crystal	symmetry	system	method	cleaving energy [J/m2]
Hf2ZrS3Se3	Cm, monoclinic	2D form, 3-layer slab	PET-OMAD-S+D3(BJ) (machine-learned potential)	0.73